{"compound": "L12 PdCu3", "method": "RPBE", "remark": "not checked against measurements", "electron-phonon coupling strength λ": 0.139, "λ_tr": 0.136, "Allen-Dynes logarithmic average phonon frequency [meV]": 14.9}
{"compound": "NiSi2", "space_group": "Fm-3m", "system": "jump of one host Ni atom into a neighboring Ni vacancy, 3.81 Å jump with fractional vector 0, 0.5, 0.5", "method": "RPBE + a wind-force scattering model", "remark": "the same calculation in r2SCAN missed its lab check; the real crystal may never be dilute in its defects; may depend on the cell's size; its sign is often wrong in transition metals; the jump passes through an intermediate minimum", "electron-wind parameter K = ρZ_wind for I ∥ jump vector, counted negative when the wind drives the atom along the electron flow [μΩ-cm]": -224}
{"compound": "clean Ru(0001) surface", "system": "Cl atom (bonded to Ti, and to 2 Ru of the surface; one of 2 alike) of intact adsorbed TiCl4, coverage 0.99 per nm²", "method": "r²SCAN+rVV10", "length of the Cl–Ti bond [Å]": 2.47, "Cl–Ru bond length to the surface [Å]": 2.57, "height above the topmost non-hydrogen atom of the adsorbate-free surface [Å]": 2.2}
{"compound": "conversion of surface-bound O2 to 2 O adatoms on the Ir(111) facet with an EtCp surface density of 1.9 per nm²", "system": "1.61 nm² cell", "method": "RPBE//rev-vdW-DF2", "remark": "the clean surface's cell may differ in width; the top lies below the separated reactants or products", "difference in gas-referenced transition-state energy between the covered and clean surfaces (covered − clean) [eV]": -0.35}
{"compound": "gas-phase reaction BiCl2(OMe) → BiCl2 + OMe", "method": "ωB97M(2)//PBE0-D3(BJ)", "remark": "not checked against measurements", "ΔH_diss(298 K) of the bond [kJ/mol]": 260.7}
{"compound": "α-alumina", "space_group": "R-3c, no. 167", "system": "C(Al)-F(O), charge 0, atom: F with 3 Al at 1.84 to 2.09 Å, part of the defect", "method": "HSE06 ΔSCF on r²SCAN geometries", "remark": "such values missed their lab check, which had only other elements", "F 1s core-level shift with respect to F_O in the +1 charge state [eV]": -0.71}
{"compound": "4H-silicon carbide", "system": "P(C)-H(i), 4H polytype, charge +1, spin 1/2, on the hexagonal site of C, about Cs symmetry, nucleus: Si with 3 C at 1.85 to 1.86 Å, 1 H at 1.95 Å and 1 P at 2.16 Å, 1.95 Å from the atom with the most spin", "method": "PBEsol on HSE06 geometries", "remark": "this charge is never the stable one; the isotropic part lacks core polarization", "isotropic HFCC of ²⁹Si [MHz]": -61.8, "b(²⁹Si) (A∥ = a + 2b) [MHz]": -3.19}
{"compound": "oxygen vacancy (V_O) close to the interface between amorphous Al2O3 and amorphous In3GaZn2O8", "system": "6.8 Å into the amorphous In3GaZn2O8 from interface 1, at a site bonded to 1 Ga + 1 In + 2 Zn", "method": "HSE06", "remark": "one site in one model; includes a wider rearrangement of the stack; not converged with the cell's size; an unsure charge correction; a lower structure may be missing; this method missed its lab check", "effective electron correlation energy, U_eff, of the defect in charge state +1 [eV]": -0.44}